gas-phase reaction InMe(OMe)2 → InMe(OMe) + OMe; a collision-limit estimate on PBE0-D3(BJ) (remark: not checked against measurements); log10 of an upper bound on the high-pressure rate constant in s⁻¹ at 200 °C -12.1; log10 of an upper bound on the high-pressure rate constant in s⁻¹ at 300 °C -6.7; log10 of an upper bound on the high-pressure rate constant in s⁻¹ at 400 °C -2.9
gas-phase reaction PbMe2 → PbMe + Me; a collision-limit estimate on ωB97M(2)//PBE0-D3(BJ) (remark: not checked against measurements; spin-orbit coupling is treated only roughly); log10 of an upper bound on the high-pressure rate constant in s⁻¹ at 200 °C -3.1; log10 of an upper bound on the high-pressure rate constant in s⁻¹ at 300 °C 0.5; log10 of an upper bound on the high-pressure rate constant in s⁻¹ at 400 °C 3.0
the gas-phase reaction [In(NEt2)]2 → 2 In(NEt2); a collision-limit estimate on ωB97M(2)//PBE0-D3(BJ) (remark: not checked against measurements); log10 of an upper bound on the high-pressure rate constant in s⁻¹ at 200 °C 6.8; log10 of an upper bound on the high-pressure rate constant in s⁻¹ at 300 °C 8.9; log10 of an upper bound on the high-pressure rate constant in s⁻¹ at 400 °C 10.3
gas-phase reaction Mo(CO)5(CNMe) → Mo(CO)4(CNMe) + CO, CNMe: methyl isocyanide; a collision-limit estimate on CCSD(T)//PBE0-D3(BJ) (remark: not checked against measurements); log10 of an upper bound on the high-pressure rate constant in s⁻¹ at 200 °C 1.8; log10 of an upper bound on the high-pressure rate constant in s⁻¹ at 300 °C 4.9; log10 of an upper bound on the high-pressure rate constant in s⁻¹ at 400 °C 7.0
gas-phase reaction Nb(NtBu)(OMe)3 → Nb(NtBu)(OMe)2 + OMe; a collision-limit estimate on ωB97M-V//PBE0-D3(BJ) (remark: not checked against measurements); log10 of an upper bound on the high-pressure rate constant in s⁻¹ at 200 °C -27.7; log10 of an upper bound on the high-pressure rate constant in s⁻¹ at 300 °C -19.3; log10 of an upper bound on the high-pressure rate constant in s⁻¹ at 400 °C -13.4
the gas-phase reaction SnMe3(GeH3) → SnMe3 + GeH3; a collision-limit estimate on PBE0-D3(BJ) (remark: not checked against measurements); log10 of an upper bound on the high-pressure rate constant in s⁻¹ at 200 °C -11.2; log10 of an upper bound on the high-pressure rate constant in s⁻¹ at 300 °C -6.1; log10 of an upper bound on the high-pressure rate constant in s⁻¹ at 400 °C -2.5
gas-phase reaction B(CH2SiMe3)Cl2 → BCl2 + CH2SiMe3; a collision-limit estimate on r2SCAN-D4//PBE0-D3(BJ) (remark: not checked against measurements); log10 of an upper bound on the high-pressure rate constant in s⁻¹ at 200 °C -25.9; log10 of an upper bound on the high-pressure rate constant in s⁻¹ at 300 °C -17.8; log10 of an upper bound on the high-pressure rate constant in s⁻¹ at 400 °C -12.1
gas-phase reaction Ca(dmap)2 → Ca(dmap) + dmap, dmap: 1-dimethylamino-2-propoxo; a collision-limit estimate on ωB97M-V//PBE0-D3(BJ) (remark: not checked against measurements); log10 of an upper bound on the high-pressure rate constant in s⁻¹ at 200 °C -31.3; log10 of an upper bound on the high-pressure rate constant in s⁻¹ at 300 °C -22.3; log10 of an upper bound on the high-pressure rate constant in s⁻¹ at 400 °C -15.9